First-principles data

compound  symmetry  case  theory  result
FeBa2KGe2O8  P-3m1, #164  -  r2SCAN+U  magnetization M 0.0 μB per atom
titanium monoselenide (TiSe)  P-6m2, #187  (10-11)-oriented surface  r2SCAN+D4  γ_surf 1.4 J/m²